{"compound": "α-cristobalite SiO2(101) with 4.9 single silanols per nm²", "system": "band of the Si-O stretch of OH bonded to Si (2 modes per cell) at the reacting site before the step Mg-O-H* + Hf(NMe2)4 → Mg-O-Hf(NMe2)3* + HNMe2 (earlier: MgCp2 binds at O-H and loses Cp as CpH, then H2O replaces the grafted group's Cp with OH, releasing CpH), 1.6 nm² cell", "method": "r²SCAN+rVV10", "remark": "other bonds also changed, which the equation doesn't show", "average length of the bonds undergoing the stretching vibration [Å]": 1.639, "Cartesian IFC between the bonded atoms in the bond direction [eV/Å²]": 24.7}
{"compound": "Si(111) with adsorbed H covering the rest of the surface", "system": "band of the antisymmetric Si-H stretch of SiH2 bonded to two Si (one mode per cell) at the reacting site after the step Si2H6(g) → Si2H5* + H* (at two neighbouring top atoms (bare Si and bare Si)), 1.2 nm² per periodic cell", "method": "PBEsol", "remark": "the product may have lower forms", "average length of the bonds undergoing the stretching vibration [Å]": 1.504}
{"compound": "β-Si3N4(0001) covered with NH2 (6.0 nm⁻²) and NH (6.0 nm⁻²)", "system": "band of the free N-H stretch of hydrogen-bonded NH2 bonded to Si (the lower in wavenumber of 2 such; one mode per cell) at the reacting site after the step N-HfCl(NH2)2* + NH3 → N-Hf(NH2)3* + HCl (earlier: HfCl4 binds at N-H and loses Cl as HCl, then NH3 replaces the grafted group's Cl with NH2, releasing HCl (twice)), 1.5 nm² per periodic cell", "method": "rev-vdW-DF2", "remark": "the product may have lower forms", "average length of the bonds undergoing the stretching vibration [Å]": 1.024}
{"compound": "bare Ru(0001)", "system": "band of the Ru-C stretch of CH bonded to two C and Ru (mixed with the skeletal bend at CH bonded to two C and Ru; the lower in wavenumber of 2 such; 2 modes per cell) at the reacting site after the step RuCp2 → Ru(C5H5)* + C5H5*, 1.0 nm² cell", "method": "rev-vdW-DF2", "remark": "the product may have lower forms", "average length of the bonds undergoing the stretching vibration [Å]": 2.279}